Calculated properties

DFT-r2SCAN run on MgZn₂S₂Se in Cm, #8, neutral magnesium monovacancy, calculated in a cell of 36 atoms finished: mean radial displacement of the defect's first coordination shell (positive outward) = -0.015 Å, max. displacement of host atoms = 0.067 Å
r2SCAN+D3(BJ) run on PdF5 in C2/c, neutral Pd vacancy, 36-atom cell finished: mean radial displacement of the defect's first coordination shell (positive outward) = -0.177 Å, max. displacement of host atoms = 0.791 Å
DFT-r2SCAN run on Ag₁₂Zn₃Ga in P4/mmm, #123, neutral silver monovacancy (site 5 of 5), calculated in a cell of 32 atoms finished: mean radial displacement of the defect's first coordination shell (positive outward) = -0.054 Å, max. displacement of host atoms = 0.126 Å
DFT-HSE06 run on AgNi₂AsO₆ in R3, #146, neutral arsenic monovacancy, calculated in a cell of 40 atoms (remark: doubtful) finished: mean radial displacement of the defect's first coordination shell (positive outward) = 0.269 Å, max. displacement of host atoms = 0.402 Å